Computed values

cubic rubidium auride (RbAu) (Fm3̄m, #225) / r2SCAN+rVV10 / magnetic moment 0.00 μB/atom
orthorhombic indium(II) sulfide (InS) (Pbca, #61), temperature: 600, bands: hse06, carriers: holes, doping: 19 / r2SCAN's bands fitted to HSE06's (with spin-orbit coupling) / band gap of the bands used, in HSE06 with spin-orbit coupling 2.65 eV
monoclinic CoMn₃N₄ (C2/m, #12), (201) facet / DFT-r2SCAN / surface energy 1.34 J/m2
orthorhombic V₃(O₂)F₁₃ (Pnma, #62) / r2SCAN+U+rVV10 / magnetic moment 0.00 μB/atom
rhombohedral TlLuTe₂ (R3̄m, #166) / r2SCAN+rVV10 / density 7.94 g/cm³ / energy above competing phases -51 meV/atom / cohesive energy 4.12 eV/atom [experimental value: density = 7.73 g/cm³ (α-NaFeO2 type, X-ray density)]
K2LiAsO4 (P21/c) / DFT-PBEsol / density 2.97 g/cm³
hexagonal DyMgGa (P6̄2m, #189) / phonons alone in r2SCAN, at 300 K / mean free path of electrons at 300 K 22.4 nm
orthorhombic CoNi₂ (Cmcm, #63) / DFT-r2SCAN / formation energy 0.00 eV/atom